| Crystal | Symmetry | System | Functional | Remark | a_iso(⁷³Ge) [MHz] | b(⁷³Ge) (hyperfine tensor with A∥ = a + 2b) [MHz] |
|---|---|---|---|---|---|---|
| diamond-cubic Ge | Fd-3m | In on Ge's site next to a vacancy of Ge, at the measured lattice, charge -2, spin 1/2, about C2h symmetry, nucleus: Ge with 4 Ge at 2.45 to 2.49 Å, 4.61 Å from the atom with the most spin, mean of 2 alike | PBEsol on HSE06 geometries | probably depends on the cell's size; sensitive to the k-mesh; the isotropic part lacks core polarization | 0.76 | 0.10 |
| zinc blende SiGe | - | manganese at the silicon position, an ordered alloy, charge -1, spin 2, about Cs symmetry, nucleus: Ge with 3 Si at 2.36 to 2.40 Å and 1 Mn at 2.47 Å, 2.47 Å from the atom with the most spin, mean of 2 alike | HSE06 | may be spin-contaminated; the isotropic part lacks core polarization | 8.41 | 0.87 |